Calculated properties

K2H2VOF5 (space group C2/c), Pb substituting for V, 1 in 4
functional: DFT-HSE06
calculated E_LUMO − E_HOMO: 1.621 eV
total magnetization of the cell: 5 Bohr magnetons
largest local spin magnetic moment μ_spin: 1.637 Bohr magnetons